crystal; symmetry; system; functional; remark; mean nearest-neighbour distance [angstrom]; extent of the slab's atomic coordinates along the surface normal [angstrom]; min. internuclear distance [angstrom]
HfGe2; Cmcm; (001) surface, 3.7 Å film; DFT-LDA; -; 2.587; 2.295; 2.484
Ge2MnNi2; Cmcm; (001) surface, 9.6 Å film; DFT-LDA; doubtful; 2.297; 7.715; 2.256
GaInNSb; R3m; (11-20) surface, 3.9 Å film; DFT (PBEsol); -; 2.094; 3.160; 1.855
AuCdSb; F-43m; (110) surface, 9.4 Å film; DFT (PBE); -; 2.834; 7.263; 2.788
VWC; Pmn21; (100) surface, 4.4 Å film; DFT (PBE); -; 1.993; 3.135; 1.935
antifluorite Li2Te; Fm-3m; (311) surface, 11.8 Å film; DFT (PBE); -; 2.686; 10.21; 2.543
Ge2NiRu; P4/mmm; (110) surface, 6.5 Å film; DFT (PBE); -; 2.537; 4.581; 2.449
CoNiSi2; Pmn21; (100) surface, 4.7 Å film; DFT (PBEsol); -; 2.223; 3.037; 2.204